Computed values

Crystal & System & Method & Remark & Infrared intensity per cell for polarization perpendicular to the surface [km/mol] \\
\hline
(0001) face of beta-Si3N4 carrying 6.0 NH2 sites and 6.0 NH sites per nm² & band of the bend of NH bonded to two Si (the higher in wavenumber of 2 such; 3 modes per cell) at the reacting site after the step N-H* + SiHCl3 → N-SiHCl2* + HCl, cell covering 1.5 square nanometres & rev-vdW-DF2 & not checked against measurements; the product may have lower forms & 150 \\
2×1 Si(001) surface (clean except at the reaction site) & band of the Si-Cl stretch of Cl bonded to Si (one mode per cell) at the reacting site before the step Cl* + H* → HCl(g) (at neighbouring atoms of two dimers in one row (Si-Cl and C-H)), cell covering 2.4 square nanometres & r2SCAN+rVV10 & not checked against measurements & 29 \\